Crystal; System; Functional; Remark; E − 0.5 E(perovskite CaTiO3) − 0.5 E(perovskite NdAlO3) [meV per formula unit]
perovskite-phase CaTiO3 with Nd occupying 4 of the Ca sites and Al occupying 4 of the Ti sites in 8 formula units; one quasi-random cell, stress-free; PBEsol; "not checked against measurements; the perovskite cell's tilts and polarity may come from its cation order"; 58.5